Computed values

PBE predicts that TiVGeSi3 (space group C2, no. 5) (-1.6% uniaxial strain parallel to [001]) has a lattice constant a of 4.753 Å, a lattice constant b of 8.258 Å, a lattice constant c of 4.802 Å, a density of 5.125 g/cm³, a mean distance to the nearest neighbour of 2.504 Å and a shortest distance from Ti to its first shell of neighbours of 2.517 Å.
LDA gives ordered Sn0.125Si0.375Ge0.5 (space group R3m, no. 160) a lattice constant a of 3.984 Å, a lattice constant c of 39.21 Å, a density of 4.560 g/cm³, a mean distance to the nearest neighbour of 2.404 Å, a shortest distance from Si to its first shell of neighbours of 2.364 Å and a longest distance from Si to its first shell of neighbours of 2.422 Å.